First-principles data

When MoOCl4 adsorbed on a full inhibitor layer of ethanol (bound by EtOH → C2H5O* + ½ H2; 6.7 per nm²), less one molecule per cell, on bare tungsten(110) (supercell area 1.48 nm², p_gas = 10 Pa) is calculated with transition-state theory on r2SCAN+rVV10 (remark: not checked against measurements; the inhibitors move aside, over an unknown barrier; the reference layer relaxed to a lower form; with estimated vibrations), the log10 of the equilibrium fractional coverage by the intact molecule at 400 °C, ignoring reactions is 0.0. When H2O adsorbed on a full inhibitor layer of butylphosphonic acid (bound by BuPO3H2 → PC4H10O3* + ½ H2; 5.7 per nm²) on bare Ru(0001) (1.57 nm² cell, gas at 10 Pa) is calculated with transition-state theory on optB88-vdW//r2SCAN+rVV10 (remark: r2SCAN+rVV10 missed its lab check on layers' densities and losses; includes a rearrangement of the surface), the log10 of the equilibrium fractional coverage by the intact molecule at 250 °C, ignoring reactions is -8.1. We ran transition-state theory on r2SCAN+rVV10 on (cyclopentadienyl)tris(dimethylamido)hafnium adsorbed on a full inhibitor layer of methanesulfonic acid (bound by MeSO3H + OH* → CH3SO3* + H2O; 3.4 per nm²), less one molecule per cell, on amorphous SiO2 with 4.1 OH per nm² (1.45 nm² cell, gas at 10 Pa) (remark: not checked against measurements; one patch of a glass that a learned potential made; the slab has a lower form; with estimated vibrations) and found that its log10 of the equilibrium fractional coverage by the intact molecule at 250 °C, ignoring reactions is -8.8. When bis(ethylbenzene)molybdenum adsorbed on amorphous Si3N4, surface groups: 4.3 NH2/nm² + 4.3 NH/nm² (supercell area 1.16 nm², p_gas = 10 Pa) is calculated with transition-state theory on HSE06-D3(BJ)//r2SCAN+rVV10 (remark: not checked against measurements; a structure isn't fully relaxed; crowded by its periodic images; one patch of a glass that a learned potential made; the slab has a lower form), the log10 of the equilibrium fractional coverage by the intact molecule at 250 °C, ignoring reactions is -3.6. When MoCl5 adsorbed on a full inhibitor layer of (dimethylamino)trimethylsilane (bound by SiMe3(NMe2) + H* → SiC3H9* + C2H7N; 2.7 per nm²) on amorphous Al2O3 with 7.2 OH per nm² (1.11 nm² cell, gas at 10 Pa) is calculated with transition-state theory on r2SCAN+rVV10 (remark: not checked against measurements; one patch of a glass that a learned potential made; the slab has a lower form; with estimated vibrations), the log10 of the equilibrium fractional coverage by the intact molecule at 400 °C, ignoring reactions is -8.5. We ran transition-state theory on r2SCAN+rVV10 on C6H6 adsorbed on bare Cu(111) (0.88 nm² cell, gas at 10 Pa) and found that its log10 of the equilibrium fractional coverage by the intact molecule at 250 °C, ignoring reactions is -3.7. We ran transition-state theory on rev-vdW-DF2//r2SCAN+rVV10 on methoxo(methyl)bis(methylcyclopentadienyl)hafnium adsorbed on a full inhibitor layer of bis(dimethylamino)dimethylsilane (bound by SiMe2(NMe2)2 + H* → SiC4H12N* + C2H7N; 1.7 per nm²) on amorphous HfO2 with 6.7 OH per nm² (1.19 nm² cell, gas at 10 Pa) (remark: not checked against measurements; one patch of a glass that a learned potential made; with estimated vibrations) and found that its log10 of the equilibrium fractional coverage by the intact molecule at 250 °C, ignoring reactions is -10.3. We ran transition-state theory on r2SCAN+rVV10 on HfCl4 adsorbed on a full inhibitor layer of aniline (bound by aniline → C6H6N* + ½ H2; 2.6 per nm²) on bare molybdenum(110) (supercell area 1.54 nm², p_gas = 10 Pa) (remark: not checked against measurements; with estimated vibrations) and found that its log10 of the equilibrium fractional coverage by the intact molecule at 250 °C, ignoring reactions is -7.2. When WF6 adsorbed on a full inhibitor layer of acetylacetone (enol) (bound by Hacac → C5H7O2* + ½ H2; 3.4 per nm²) on bare TiN(100) (1.78 nm² cell, gas at 10 Pa) is calculated with transition-state theory on rev-vdW-DF2//r2SCAN+rVV10 (remark: not checked against measurements; each molecule is taken to wait as the bound ion; its electronic state is in doubt; the adsorbed precursor is ionized, so this holds only at about one per cell; with estimated vibrations), the log10 of the equilibrium fractional coverage by the intact molecule at 400 °C, ignoring reactions is -4.8. We ran transition-state theory on ωB97M-V//r2SCAN+rVV10 on tetrakis(tert-butoxo)hafnium adsorbed on AlN(0001) with 3/4 ML NH2 and 1/4 ML NH3 on the top-layer Al atoms (supercell area 1.00 nm², p_gas = 10 Pa) (remark: not checked against measurements; crowded by its periodic images; the polar slab has an unscreened field) and found that its log10 of the equilibrium fractional coverage by the intact molecule at 250 °C, ignoring reactions is -4.0. When MoO2Cl2 adsorbed on a full inhibitor layer of (dimethylamino)trimethylsilane (bound by SiMe3(NMe2) → SiC3H9* + C2H6N*; 1.3 per nm²), less one molecule per cell, on bare C54-TiSi2(001) (1.57 nm² cell, gas at 10 Pa) is calculated with transition-state theory on rev-vdW-DF2//r2SCAN+rVV10 (remark: not checked against measurements; its electronic state is in doubt; the slab has a lower form; with estimated vibrations), the log10 of the equilibrium fractional coverage by the intact molecule at 400 °C, ignoring reactions is 0.0. When SiCl4 adsorbed on Si(110):H with one Si–H bond per top-layer atom (supercell area 1.25 nm², p_gas = 10 Pa) is calculated with transition-state theory on optB88-vdW//r2SCAN+rVV10 (remark: not checked against measurements), the log10 of the equilibrium fractional coverage by the intact molecule at 250 °C, ignoring reactions is -8.4.